{"formula": "CsCl-type RuAl(110) / CsCl-type RhAl(110) junction", "case": "bottom → top, ε_max = 0.1%, close-packed rows ∥", "xc": "DFT-r2SCAN", "remark": "an idealized interface", "net Bader charge per area of the lower RuAl [e/nm²]": -1.7, "net Bader charge per area of the upper RhAl [e/nm²]": 1.7}
{"formula": "CsCl-type RuAl(110) / one sheet of h-BN / CsCl-type RuAl(110) junction", "case": "ordered from the bottom up, 5:12:5 surface-cell coincidence, maximum strain 1.4%, close-packed rows of each crystal rotated from the preceding one's by 5° then 5°, zigzag rows for the 2D layer", "xc": "r2SCAN+rVV10", "remark": "an idealized interface; a layer is distorted or partly rebuilt", "net Bader charge per area of the lower RuAl [e/nm²]": 1.2, "net Bader charge per area of the h-BN [e/nm²]": -2.3, "net Bader charge per area of the upper RuAl [e/nm²]": 1.1}
{"formula": "CsCl-type RuAl(110) / C11b MoSi2(110) junction", "case": "stacking from bottom to top, 11:8 coincidence cell, strain ≤ 2.1%, close-packed rows rotated by 13° from one crystal to the next", "xc": "DFT-r2SCAN", "remark": "an idealized interface", "net Bader charge per area of the lower RuAl [e/nm²]": -0.4, "net Bader charge per area of the upper MoSi2 [e/nm²]": 0.4}
{"formula": "the CsCl-type RuAl(110) / 7 atomic planes of N-terminated rock-salt TiN(111) / CsCl-type RuAl(110) junction", "case": "listed from the bottom up, matched at 6:10:6 surface cells, strained by up to 1.6%, each crystal's close-packed rows turned from the last one's by 19° then 19°", "xc": "DFT-r2SCAN", "remark": "an idealized interface", "net Bader charge per area of the lower RuAl [e/nm²]": 8.1, "net Bader charge per area of the TiN [e/nm²]": -16.1, "net Bader charge per area of the upper RuAl [e/nm²]": 7.9}